DFT results

* Si(001)-(2×1)-H surface with SB steps (rebonded), reaction PH3(g) + H* → PH2* + H2(g) (exchange with a surface group; the two bonds swap partners) at a surface Si atom that is rebonded to a step, 4.73 nm² cell: transition-state theory on ωB97M-V//r2SCAN+rVV10 with a CCSD(T) cluster correction (remark: not checked against measurements) log10 of the rate in s⁻¹ per unoccupied site for gas-phase reactant at 1 Torr crossing the barrier at 400 °C -14.2, log10 of the rate in s⁻¹ per unoccupied site for gas-phase reactant at 1 Torr crossing the barrier at 600 °C -10.2, log10 of the rate in s⁻¹ per unoccupied site for gas-phase reactant at 1 Torr crossing the barrier at 800 °C -7.6, log10 of the rate in s⁻¹ per unoccupied site for gas-phase reactant at 1 Torr crossing the barrier at 1000 °C -5.8, lg(k/s⁻¹), adsorbed state → TS, at 400 °C -6.8, lg(k/s⁻¹), adsorbed state → TS, at 600 °C -2.5
* (101) surface of α-cristobalite SiO<sub>2</sub> with 4.9 Q³ silanols per nm², reaction O-H* + SiH3(NMe2) → O-SiH3* + HNMe2 (first ligand exchange), 1.63 nm² cell: transition-state theory on RPBE//r2SCAN+rVV10 (remark: r2SCAN+rVV10 missed its lab check on barriers) log10 of the gas-surface reaction rate per available site (s⁻¹) at a reactant partial pressure of 1 Torr and 100 °C -7.1, log10 of the gas-surface reaction rate per available site (s⁻¹) at a reactant partial pressure of 1 Torr and 200 °C -5.7, log10 of the gas-surface reaction rate per available site (s⁻¹) at a reactant partial pressure of 1 Torr and 300 °C -4.7, log10 of the gas-surface reaction rate per available site (s⁻¹) at a reactant partial pressure of 1 Torr and 400 °C -4.0, log10(k<sub>f</sub>/s⁻¹) at 100 °C starting from the adsorbed pre-reaction complex 3.0, log10(k<sub>f</sub>/s⁻¹) at 200 °C starting from the adsorbed pre-reaction complex 4.8